{"formula": "(001)-oriented ZnMnHfS4 surface", "sg": "Imma, No. 74", "case": "Zn-terminated, with 2 S beneath", "xc": "DFT (r2SCAN)", "vacuum work function [eV]": 4.8}
{"formula": "(010)-oriented CoAl2Si2 surface", "sg": "C2/m, No. 12", "case": "CoAl2Si2-terminated, with CoAl2Si2 beneath", "xc": "DFT (r2SCAN)", "vacuum work function [eV]": 4.8}
{"formula": "(001)-oriented W2B surface", "sg": "I4/mcm, No. 140", "case": "terminated by 2 W, with B beneath", "xc": "DFT (r2SCAN)", "vacuum work function [eV]": 5.2}
{"formula": "(010)-oriented Ba2IrPtIn4 surface", "sg": "Amm2, No. 38", "case": "Ba2IrPtIn4-terminated, with Ba2IrPtIn4 beneath", "xc": "DFT (r2SCAN)", "vacuum work function [eV]": 3.4}
{"formula": "MgCu2", "sg": "Fd-3m", "case": "(111) surface, ending in 3 Cu over Mg", "xc": "DFT (r2SCAN)", "vacuum work function [eV]": 4.5}
{"formula": "(110)-oriented YZn12 surface", "sg": "I4/mmm, No. 139", "case": "terminated by half a plane of Zn, with 2 Zn and 2 Zn beneath", "xc": "DFT (r2SCAN)", "vacuum work function [eV]": 4.3}
{"formula": "LaNi2P2", "sg": "I4/mmm", "case": "(001) surface, ending in half a plane of La over P", "xc": "DFT (r2SCAN)", "vacuum work function [eV]": 1.9}
{"formula": "(100)-oriented Sr4Ca5 surface", "sg": "I4/mmm, No. 139", "case": "Sr2Ca-terminated, with 2 Ca beneath", "xc": "DFT (r2SCAN)", "vacuum work function [eV]": 2.6}
{"formula": "MoRu3", "sg": "Pmmn", "case": "(010) surface, ending in 2 Ru over MoRu", "xc": "DFT (r2SCAN)", "vacuum work function [eV]": 4.5}
{"formula": "(121)-oriented Magnéli phase Ti5O9 surface", "case": "terminated by half a plane of O, with half a plane of O and O beneath", "xc": "DFT (r2SCAN)", "vacuum work function [eV]": 4.4}
{"formula": "(01-15)-oriented TmFe2O4 surface", "sg": "R-3m, No. 166", "case": "Fe-terminated, with O, O and Tm beneath", "xc": "DFT (r2SCAN)", "vacuum work function [eV]": 3.8}
{"formula": "(103)-oriented LaNi2Sn2 surface", "sg": "I4/mmm, No. 139", "case": "Ni-terminated, with Sn beneath", "xc": "DFT (r2SCAN)", "vacuum work function [eV]": 4.0}
{"formula": "CuMg4O5", "sg": "I4/mmm", "case": "(001) surface, ending in MgO over CuO", "xc": "DFT (r2SCAN)", "vacuum work function [eV]": 3.2}
{"formula": "(101)-oriented LaFe2P2 surface", "sg": "I4/mmm, No. 139", "case": "P-terminated, with Fe beneath", "xc": "DFT (r2SCAN)", "vacuum work function [eV]": 4.3}
{"formula": "(10-11)-oriented NiNb3Se6 surface", "sg": "P6322, No. 182", "case": "Nb-terminated, with Se, Se, Nb, Se and Ni beneath", "xc": "DFT (r2SCAN)", "vacuum work function [eV]": 4.4}
{"formula": "AgSn2Sb3", "sg": "Cc", "case": "(11-1) surface, ending in Sb over Sb and AgSn", "xc": "r²SCAN+rVV10", "vacuum work function [eV]": 4.5}